Calculated properties

TlAs in C2/m / r2SCAN / average volume per atom: 29 Å³/atom
Er6Ni2Ga in Immm / r2SCAN / average volume per atom: 23 Å³/atom